{"formula": "Cs2HgF4", "sg": "I4/mmm", "case": "conduction electrons", "xc": "HSE06 with spin–orbit coupling", "maximum S²σ/τ at room temperature [×10¹⁰ W/(m K² s)]": 3.2, "maximum S²σ/τ at 600 K [×10¹⁰ W/(m K² s)]": 8.8, "maximum S²σ/τ at 900 K [×10¹⁰ W/(m K² s)]": 16}
{"formula": "SrPdF4", "sg": "I4/mcm", "case": "hole-type charge carriers", "xc": "r2SCAN with spin–orbit coupling", "remark": "The undoped crystal's own electrons and holes change the coefficient by 10 μV/K or more up to 10¹⁸ per cm³ at 900 K, and the second set's often at heavier doping and lower temperature too. Those values hang on the gap, and on giving electrons and holes the same relaxation time. r2SCAN usually makes a gap too narrow. HSE06 gives these bands a gap of 3.58 eV; The holes are so heavy that they may hop rather than move in bands, which the calculation assumes", "maximum S²σ/τ at room temperature [×10¹⁰ W/(m K² s)]": 6.3, "maximum S²σ/τ at 600 K [×10¹⁰ W/(m K² s)]": 4.0, "maximum S²σ/τ at 900 K [×10¹⁰ W/(m K² s)]": 2.8}
{"formula": "CuAu-ordered GaAlAs2", "case": "hole-type charge carriers", "xc": "r2SCAN with spin–orbit coupling", "maximum power factor per unit relaxation time (PF/τ) for Seebeck magnitudes ≥ 100 μV/K at room temperature [×10¹⁰ W/(m K² s)]": 8.0, "maximum power factor per unit relaxation time (PF/τ) for Seebeck magnitudes ≥ 100 μV/K at 600 K [×10¹⁰ W/(m K² s)]": 33}
{"formula": "Sr3Mg2Cu2Sb4", "sg": "P-3m1", "case": "electrons", "xc": "HSE06 with spin–orbit coupling", "maximum S²σ/τ at room temperature [×10¹⁰ W/(m K² s)]": 12, "maximum S²σ/τ at 600 K [×10¹⁰ W/(m K² s)]": 39, "maximum S²σ/τ at 900 K [×10¹⁰ W/(m K² s)]": 68}